InGaO₃ (indium gallium oxide) in R3c, rhombohedral was studied in GGA-PBE, where its alloy formation enthalpy from the R-3c parent compounds Ga₂O₃ and In₂O₃ equals 23.35 meV per atom. In3GaO6 in R3 was studied in MACE-MPA-0+D3(BJ) (machine-learned potential), where its alloy formation enthalpy from the R-3c parent compounds Ga₂O₃ and In₂O₃ equals 19.73 meV per atom.